Computed values

tetragonal Ge1 Mn6 Pb1 in P4/mmm, tetragonal; DFT-PBE (remark: not the ground state); crystal density 9.137 g/cm^3; mean distance to the closest neighbouring atom 2.620 angstrom; unit cell dimension a 5.519 angstrom; c 3.636 angstrom; mean bond length between the Pb site and its 12 nearest neighbours 2.764 angstrom
Pt6PbSi2 in P-6, on the lattice of Pt6GeSi2; DFT-r2SCAN; mean distance to the closest neighbouring atom 2.472 angstrom; mean bond length between the Pb site and its 3 nearest neighbours 2.596 angstrom